Simulation summary

Within r²SCAN+rVV10, SnGe2As3 (C2/m, #12) is found to have a bulk/shear modulus ratio of 1.49, a longitudinal sound velocity of 3.40 km/s, a transverse speed of sound of 2.02 km/s, a Debye velocity of 2.24 km/s, a characteristic Debye temperature Θ of 227 K and a glass limit of κ_lat of 0.48 W/(m·K). La6Ir2O (P21/c, #14) was studied in DFT-r2SCAN (remark: metallic, and in good metals electrons carry most of the heat), where its bulk/shear modulus ratio equals 2.74, its longitudinal sound velocity equals 3.11 km/s, its transverse speed of sound equals 1.54 km/s, its Debye velocity equals 1.73 km/s, its characteristic Debye temperature Θ equals 170 K and its glass limit of κ_lat equals 0.38 W/(m·K). NbFe2B4 (Immm) was studied in DFT-r2SCAN (remark: metallic, and in good metals electrons carry most of the heat), where its bulk/shear modulus ratio equals 1.24, its longitudinal sound velocity equals 8.63 km/s, its transverse speed of sound equals 5.38 km/s, its Debye velocity equals 5.93 km/s, its characteristic Debye temperature Θ equals 859 K and its glass limit of κ_lat equals 2.6 W/(m·K). Ca4Zn3Ga (R-3m) was studied in DFT-r2SCAN (remark: metallic, and in good metals electrons carry most of the heat), where its bulk/shear modulus ratio equals 1.50, its longitudinal sound velocity equals 4.45 km/s, its transverse speed of sound equals 2.65 km/s, its Debye velocity equals 2.93 km/s, its characteristic Debye temperature Θ equals 301 K and its glass limit of κ_lat equals 0.65 W/(m·K). Within DFT-r2SCAN, Ba3P6O6N8 (P-3, #147) is found to have a bulk/shear modulus ratio of 1.64, a longitudinal sound velocity of 6.26 km/s, a transverse speed of sound of 3.63 km/s, a Debye velocity of 4.03 km/s, a characteristic Debye temperature Θ of 509 K and a glass limit of κ_lat of 1.4 W/(m·K). Within DFT-r2SCAN, YFePd6 (P4/mmm, #123) (remark: metallic, and in good metals electrons carry most of the heat) is found to have a bulk/shear modulus ratio of 2.80, a longitudinal sound velocity of 4.74 km/s, a transverse speed of sound of 2.33 km/s, a Debye velocity of 2.61 km/s, a characteristic Debye temperature Θ of 310 K and a glass limit of κ_lat of 0.83 W/(m·K). Within r²SCAN+U+rVV10, Rb3Fe2Cl9 (P-3m1, #164) is found to have a bulk/shear modulus ratio of 1.75, a longitudinal sound velocity of 3.70 km/s, a transverse speed of sound of 2.10 km/s, a Debye velocity of 2.34 km/s, a characteristic Debye temperature Θ of 237 K and a glass limit of κ_lat of 0.51 W/(m·K). Within DFT-r2SCAN, IrSbP (P21/c) is found to have a bulk/shear modulus ratio of 1.50, a longitudinal sound velocity of 5.52 km/s, a transverse speed of sound of 3.27 km/s, a Debye velocity of 3.63 km/s, a characteristic Debye temperature Θ of 407 K and a glass limit of κ_lat of 0.95 W/(m·K).